HISS predicts that Cl on O's site in amorphous In-Ga-Zn oxide (In:Ga:Zn = 2:1:2) (at an O site originally bonded to Zn at 1.88 Å, Ga at 2.07 Å, In at 2.16 Å, In at 2.34 Å) (remark: a learned potential made the glass; not checked against measurements; one site in one model; one of its charges may have a lower form; includes a lasting rearrangement of the glass) has a (1+/1−) defect level below the bottom of the conduction band of -0.36 eV.
r2SCAN with a full core hole gives an O atom (neighbours Ga at 1.75 Å (which has 3 O), Zn at 1.89 Å (4 O), Zn at 1.91 Å (4 O); 3.47 Å from the defect) at an O vacancy (charge +2; the missing O was bonded to 2 Ga and 1 Zn; nearest metals Zn at 2.0 Å, Ga at 2.2 Å, Ga at 2.9 Å, Zn at 3.3 Å and Ga at 3.5 Å) in amorphous Ga-Zn oxide (Ga:Zn = 1:1) (1 eV broadening, energy scale calibrated to ZnO's measured peak) (remark: such values missed their lab check; a learned potential made the glass) an O K-edge absorption onset at a cross section of 0.25 Mb of 531.50 eV, a normalized first moment of the O K-edge XAS spectrum over 528–548 eV of 538.77 eV, a photon energy of the 1st of 4 absorption maxima at the oxygen K edge of 531.9 eV, an absorption peak position E_peak at the O K edge (peak 2 of 4) of 534.1 eV, an O K-edge XANES peak position (peak 3 of 4) of 536.3 eV and an oxygen K-edge absorption peak energy (4th of 4 peaks) of 543.6 eV.